1. iron nickel phosphide FeNiP$_{4}$ (space group P2/m, no. 10): r2SCAN elastic stiffness constant C$_{44}$ 99.6 GPa, elastic stiffness constant C$_{55}$ 170 GPa, elastic stiffness constant C$_{66}$ 175 GPa, elastic stiffness constant C$_{15}$ 1.2 GPa, elastic stiffness constant C$_{25}$ 9.0 GPa, elastic stiffness constant C$_{35}$ -3.1 GPa
2. MgRhP (space group Pnma): r2SCAN rigidity modulus 60.1 GPa, tensile modulus 158 GPa, Poisson ratio 0.32, ρ 5.94 g/cc, incompressibility K 145 GPa, Ranganathan–Ostoja-Starzewski anisotropy index 0.36